Simulation summary

r²SCAN+rVV10 gives hexagonal VP (10-10) deposited on orthorhombic MgSiN2 (100) (remark: this method failed a lab check: work of separation) a W_sep of 1.24 J m⁻².
r²SCAN+rVV10 gives trigonal Pr2O2Se (0001) deposited on orthorhombic Al2TiO5 (010) a W_sep of 1.36 J m⁻², a shortest nearest-neighbour distance across the interface of 1.78 Å and an interfacial dipole shift of -1.43 eV.
r²SCAN+rVV10 predicts that C2/m Ga4GeO8(20-1) on P-3m1 CaCd2Sb2(0001) has a W_sep of 0.47 J m⁻², a shortest nearest-neighbour distance across the interface of 2.31 Å and an interfacial dipole shift of 1.16 eV.
r²SCAN+rVV10 predicts that Pnma SnSe(100) on Fm-3m GeTe(110) has a W_sep of 0.38 J m⁻², a shortest nearest-neighbour distance across the interface of 3.30 Å and an interfacial dipole shift of -0.12 eV.
r²SCAN+rVV10 gives rutile-type IrO2 (101) deposited on tetragonal InPS4 (100) (remark: this method failed a lab check: work of separation) a W_sep of 1.22 J m⁻².
r²SCAN+rVV10 gives hexagonal Nb2AlC (0001) deposited on trigonal CaCd2Sb2 (0001) (remark: this method failed a lab check: work of separation) a W_sep of 2.50 J m⁻².
r²SCAN+rVV10 predicts that orthorhombic Zn2SnO4 (101) [spinel (111)] deposited on tetragonal MgSiAs2 (100) has a W_sep of 2.23 J m⁻², a shortest nearest-neighbour distance across the interface of 1.70 Å and an interfacial dipole shift of -1.92 eV.
r²SCAN+rVV10 predicts that cubic Si (111) deposited on monoclinic AlGa3N4 (010) [wurtzite (11-20)] has a W_sep of 1.97 J m⁻², a shortest nearest-neighbour distance across the interface of 1.82 Å and an interfacial dipole shift of 0.82 eV.
r²SCAN+rVV10 predicts that F-43m SiC(100) on I4/mcm SrS2(001) has a W_sep of 3.68 J m⁻², a shortest nearest-neighbour distance across the interface of 1.86 Å and an interfacial dipole shift of 0.88 eV.
r²SCAN+rVV10 predicts that tetragonal InGaSb2 (100) [zincblende (110)] deposited on monoclinic La2SiO5 (010) has a W_sep of 0.76 J m⁻², a shortest nearest-neighbour distance across the interface of 2.18 Å and an interfacial dipole shift of 1.39 eV.
r²SCAN+rVV10 gives Pnma MoO3(100) on P-3m1 AgScSe2(10-14) a W_sep of 0.56 J m⁻², a shortest nearest-neighbour distance across the interface of 2.14 Å and an interfacial dipole shift of 1.41 eV.
r²SCAN+rVV10 predicts that loellingite FeAs2 (010) deposited on orthorhombic P (010) has a W_sep of 0.17 J m⁻², a shortest nearest-neighbour distance across the interface of 2.35 Å and an interfacial dipole shift of 0.25 eV.
r²SCAN+rVV10 gives Co2Si-type Ni2Ge (001) deposited on orthorhombic MgGeN2 (010) (remark: this method failed a lab check: work of separation) a W_sep of 2.15 J m⁻².
r²SCAN+rVV10 gives tetragonal Sr2ZnN2 (001) deposited on orthorhombic GeSe (100) a W_sep of 0.69 J m⁻², a shortest nearest-neighbour distance across the interface of 3.22 Å and an interfacial dipole shift of -2.24 eV.
r²SCAN+rVV10 gives tetragonal NbPd3 (112) deposited on hexagonal WS2 (0001) (remark: this method failed a lab check: work of separation) a W_sep of 1.02 J m⁻².
r²SCAN+rVV10 gives anti-K2NiF4-type Ca4P2O (110) deposited on orthorhombic AlInN2 (100) [wurtzite (11-20)] a W_sep of 1.63 J m⁻², a shortest nearest-neighbour distance across the interface of 2.17 Å and an interfacial dipole shift of -2.34 eV.
r²SCAN+rVV10 gives antiperovskite Ti3AlC (100) deposited on hexagonal Si3N4 (10-10) (remark: this method failed a lab check: work of separation) a W_sep of 3.13 J m⁻².
r²SCAN+rVV10 gives tetragonal TiAl (110) deposited on hexagonal LaSeF (10-10) (remark: this method failed a lab check: work of separation) a W_sep of 0.89 J m⁻².
r²SCAN+rVV10 predicts that P-3m1 SiTe2(0001) on Fm-3m ScN(100) (remark: this method failed a lab check: work of separation) has a W_sep of 0.55 J m⁻².
r²SCAN+rVV10 gives cubic FeRh (110) deposited on B2 HoHg (110) a W_sep of 3.21 J m⁻², a shortest nearest-neighbour distance across the interface of 2.54 Å and a contact potential difference Φ(FeRh) − Φ(HoHg) of 1.07 eV.
r²SCAN+rVV10 predicts that P63/mmc GaSe(0001) on P-3m1 MgAl2C2(0001) has a W_sep of 0.32 J m⁻², a shortest nearest-neighbour distance across the interface of 3.21 Å and an interfacial dipole shift of 0.16 eV.
r²SCAN+rVV10 gives Cmcm HfSi2(001) on Pnma GdAlO3(001) (remark: this method failed a lab check: work of separation) a W_sep of 1.43 J m⁻².
r²SCAN+rVV10 predicts that Pm-3m Ba3SnO(100) on Cmc21 K2Se3(010) (remark: this method failed a lab check: work of separation) has a W_sep of 2.10 J m⁻².
r²SCAN+rVV10 gives a Sc (0001) coating on CaMoO4 (001) (remark: the interface didn't stay intact; this method failed its lab check) a W_sep of 3.43 J m⁻², a work of adhesion (limited to the metal's work of cohesion) of 3.00 J m⁻² and a θc of 0 deg.